Calculated properties

GGA-PBE gives MgNiC (space group P6222) a net spin moment of 0.00 Bohr magnetons per atom. GGA-PBEsol gives SmPrO₃ (space group P2/m) a net spin moment of 1.40 Bohr magnetons per atom.